First-principles data

Task: estimate the DFT-r2SCAN result for Sc7Si3 (Pnma, No. 62).
Answer: density 3.11 g/cm³, energy above competing phases 70 meV/atom, cohesive energy 4.80 eV/atom and states at Fermi level 0.61 per eV per atom

Task: estimate the DFT-r2SCAN result for SrScO (P4/nmm, No. 129).
Answer: density 3.09 g/cm³, energy above competing phases 62 meV/atom, cohesive energy 4.97 eV/atom and states at Fermi level 0.40 per eV per atom